When ZnGeAs2 [No. 115] is calculated with rev-vdW-DF2, the net magnetization is 0.00 μ_B/atom.
When K4HfS4 [P-43m] is calculated with HSEsol, the net magnetization is 0.00 μ_B/atom.
When Ni2VS4 [C2/m] is calculated with DFT-r2SCAN, the net magnetization is 0.00 μ_B/atom.
We ran r²SCAN+U on NiSbO4 [No. 13] (remark: the magnetic order is undecided) and found that its net magnetization is 0.00 μ_B/atom.
When MnU2N2 [No. 139] is calculated with r²SCAN+rVV10, the net magnetization is 0.11 μ_B/atom.
We ran DFT-r2SCAN on K2PdRhF6 [I4/m] (remark: the magnetic order is undecided) and found that its net magnetization is 0.10 μ_B/atom.
When huntite-type CeSc3(BO3)4 is calculated with DFT-PBE, the net magnetization is 0.05 μ_B/atom.
We ran r²SCAN+rVV10 on CaBr2 [C2/m] and found that its net magnetization is 0.00 μ_B/atom.
We ran DFT-r2SCAN on KCaCl3 [No. 62] and found that its net magnetization is 0.00 μ_B/atom.
We ran DFT-r2SCAN on CsHg2F3 [P4/mmm] and found that its net magnetization is 0.00 μ_B/atom.
When CaZnGe [No. 187] is calculated with DFT-r2SCAN, the net magnetization is 0.00 μ_B/atom.
When Rb6La2I7Br5 [No. 1] is calculated with r²SCAN+rVV10, the net magnetization is 0.00 μ_B/atom.
When LiBC [No. 194] is calculated with DFT-r2SCAN, the net magnetization is 0.00 μ_B/atom.
We ran DFT-r2SCAN on SrInSi [No. 194] and found that its net magnetization is 0.00 μ_B/atom.
When NaLaNbMoO6 [No. 4] is calculated with DFT-r2SCAN, the net magnetization is 0.00 μ_B/atom.
We ran DFT-PBE on Li2InIO6 [No. 146] and found that its net magnetization is 0.00 μ_B/atom.
When SiP2H2 [No. 43] is calculated with DFT-r2SCAN, the net magnetization is 0.00 μ_B/atom.
We ran DFT-r2SCAN on Ni4GaGe [No. 31] and found that its net magnetization is 0.00 μ_B/atom.
When cubic ZnIn2S4 [Fd-3m] is calculated with DFT-PBE, the net magnetization is 0.00 μ_B/atom.
We ran r²SCAN+rVV10 on Tl4GeTe3 [No. 9] and found that its net magnetization is 0.00 μ_B/atom.
We ran DFT-PBE on Zr6NiTe2 [No. 189] and found that its net magnetization is 0.00 μ_B/atom.
When Fe3VO6 [No. 12] is calculated with r²SCAN+U, the net magnetization is 0.20 μ_B/atom.
When BaAl2O4 [I-4] is calculated with DFT-r2SCAN, the net magnetization is 0.00 μ_B/atom.
When TlAuS2 [P4/mbm] is calculated with HSEsol, the net magnetization is 0.00 μ_B/atom.